Computed values

With DFT-r2SCAN, we obtain for tetragonal Mg2Co5InB2 (P4/mbm, #127) a plasma frequency of 2.16 eV, a rms Fermi velocity of 2.13 ×10⁵ m/s, a resistivity times mean free path of 25.0 ×10⁻¹⁶ Ω m², a lowest plasma frequency of 1.43 eV, a highest plasma frequency of 3.14 eV and a resistivity times mean free path along best axis of 12.7 ×10⁻¹⁶ Ω m².